β-PbF2 (111) surface, reaction Pb* + F* + HBr(g) → PbBr* + HF(g) at a top Pb atom (originally bonded to 7 F), 1.35 nm² cell / ωB97M-V//r²SCAN+rVV10 (remark: not checked against measurements; may include a rearrangement of the surface) / reaction energy of the ligand's uptake: -0.62 eV